Q: What does ωB97M-V//ωB97X-D3(BJ) give for the gas-phase dissociative electron attachment e⁻ + Cu(hfac)2 → Cu(hfac)⁻ + hfac (hfac: hexafluoroacetylacetonato) (remark: not checked against measurements)?
A: The thermochemical threshold energy at 0 K is 1.65 eV.

Q: What does r2SCAN ΔSCF on r2SCAN+rVV10 geometries give for a surface O atom (bonded to 5 La; 3.3 Å below the adsorbate-free surface's top heavy atom) beside the adsorbed product of the step O-Zr(NEtMe)3* + H2O → O-Zr(NEtMe)2(OH)* + HNEtMe (earlier: Zr(NEtMe)4 binds at O-H and loses NEtMe as HNEtMe) on La2O3(0001) (hexagonal, hydroxylated, 10.0 OH/nm²) (surface coverage 0.83 nm⁻²) (remark: its lab check passed, but had no case like this; one of several forms of this termination; the surface is metastable, as it has a lower form; the product may have lower forms; a little less sure, as it converged slowly)?
A: The core-level O 1s binding energy (from the vacuum level of the adsorbate-free surface, calibrated to one measured line) is 531.66 eV.